Calculated properties

Crystal	Case	Method	Remark	H–Al bond-stretching stiffness for each of the 2 Al atoms closest to H [eV/Å²]	H–Al stretching force constant for the 3rd to 4th nearest Al atoms [eV/Å²]	H–P stretching force constant for the nearest P atom [eV/Å²]	H–P stretching force constant for the 2nd to 5th nearest P atoms [eV/Å²]	H–P stretching force constant for the 6th nearest P atom [eV/Å²]
zinc-blende aluminum phosphide	interstitial H atom (H(i)), net charge -1 e	hybrid DFT (HSE06)	rough, as an atom is too loosely held to be harmonic	0.0	-0.9	1.7	1.2	0.8